1. Ge3PbC4 (Pm): v2-sregTM density of states within about 0.2 eV of the Fermi level 0.266 states/eV per atom
2. BeHgGe2N4 (C222): LAK density of states within about 0.2 eV of the Fermi level 0.124 states/eV per atom
3. tetragonal UPt2P2 (No. 129): HISS density of states within about 0.2 eV of the Fermi level 0.319 states/eV per atom, spin polarisation near the Fermi level 28.63 %, largest spin moment on one atom 2.071 μB
4. tetragonal Hf4Mn (No. 87): OFR2 density of states within about 0.2 eV of the Fermi level 0.901 states/eV per atom